First-principles data

Formula  Case  Theory  Nb–Br distance (center to ligand) [Å]  Br–Nb–Br interatomic angle [°]
gaseous NbBr2⁺  triplet, cation of: niobium dibromide  ωB97X-D3(BJ)  2.331  117